According to r2SCAN, trigonal TlKSiF6 [P312, trigonal] has an in-plane (ab) hole effective mass of 2.3 m_0 and a hole effective mass along [001] of 1.4 m_0.